First-principles data

Formula & Space group & Method & Result \\
\hline
Al$_{4}$N$_{2}$AsSb & Pmm2 & r2SCAN & formation energy from the elements -0.5 eV per atom \\
KTlSeS & Ima2 & r2SCAN+D3(BJ) & atomic volume 27 A^3/atom \\